According to LC-ωPBE-D3(BJ)/SMD//B3LYP-D4 with no outer waters, the aqueous-phase ligand exchange between [NiF<sub>2</sub>(H<sub>2</sub>O)<sub>4</sub>] and F⁻ yielding [NiF<sub>3</sub>(H<sub>2</sub>O)<sub>3</sub>]⁻ + H<sub>2</sub>O (remark: the same calculation in ωB97M-V/SMD missed its lab check; the method's mean absolute error on like measurements is 8.8 log units) has a log10 of the binding constant at 25 °C of 6.9.